Simulation summary

When the Zr-Au-Zn-Sn compound ZrAuZnSn [Pmmm] is calculated with r2SCAN meta-GGA, the E_form is -0.42 eV/atom.

When the Mg-La-Y-Al compound MgLaYAl [F-43m] is calculated with HSE06 hybrid DFT, the E_form is -0.36 eV/atom.

When HfPb2O6 [P-31m] is calculated with DFT (PBEsol), the E_form is -1.66 eV/atom.

We ran r2SCAN meta-GGA on BeMgZn2Te4 [P-42m] and found that its E_form is -0.63 eV/atom.

We ran DFT-LDA on the calcium cadmium oxide Ca2CdO3 [P-3m1] (remark: doubtful: it includes the strain energy of another functional's geometry) and found that its E_form is -2.63 eV/atom.

When InAl3N3P [Pm] is calculated with DFT (PBEsol), the E_form is -0.79 eV/atom.

We ran r²SCAN+D3(BJ) on the Hf-Pd-Zn compound HfPd3Zn2 [P4/mmm] and found that its E_form is -0.61 eV/atom.

When Zn3SSe2 [I-4m2] is calculated with LAK (remark: doubtful: it includes the strain energy of another functional's geometry), the E_form is -0.96 eV/atom.

When the copper manganese iodide Cu2MnI4 [I-42m] is calculated with DFT (PBEsol), the E_form is -0.39 eV/atom.

When the lead tin mercury selenide Pb2Sn3HgSe6 [Cm] is calculated with DFT (PBEsol), the E_form is -0.41 eV/atom.

When the calcium palladium oxide CaPdO3 [C2/m] is calculated with r²SCAN+D3(BJ)-ATM, the E_form is -1.57 eV/atom.

We ran DFT-LDA on wolframite InNbO4 (remark: doubtful: it includes the strain energy of another functional's geometry) and found that its E_form is -2.58 eV/atom.